Computed values

We ran DFT (r2SCAN) on Sn$_2$GeO$_6$ (space group #60) and found that its energy above the convex hull of competing phases is 33 meV/atom and its cohesive energy of the solid is 4.87 eV atom⁻¹.
When BeAlPSe (space group #156) is calculated with hybrid DFT (HSE06), the calculated E$_g$ (direct) is 3.39 eV and the calculated energy gap including spin-orbit interaction is 2.67 eV.
When NaLiSnTe$_2$(100) surface (space group #62) is calculated with r²SCAN+rVV10, the surface energy per unit area is 0.29 J/m².
We ran RPBE on the (001) surface of Ni6IrZn3Ga2 (space group P1) and found that its adsorption energy of atomic carbon at the GGA-RPBE level is 2.35 eV.
We ran PBEsol against the same structure relaxed again on SrO2 (space group I4/mmm) (compare: structure) and found that its PBEsol energy above the lower-energy polymorph reported for this attempt is 25 meV/atom.
When HoGa2 (space group P6/mmm) is calculated with hybrid DFT (HSE06) (remark: 4f moments left out), the net spin moment is 0.00 Bohr magnetons per atom.
We ran DFT (r2SCAN) on Mn$_2$FeOs$_2$Ir(001) surface (space group #12) and found that its r2SCAN-calculated oxygen adsorption energy ΔE_O is -0.92 eV, its r2SCAN-calculated nitrogen adsorption energy ΔE_N is -1.37 eV and its E$_{ads}$(N) − E$_{ads}$(O) (r2SCAN) is -0.45 eV.
When Ag16Al16GeSe23S8 (space group P2) is calculated with r²SCANh, the volume per atom is 23.6 Å³ per atom.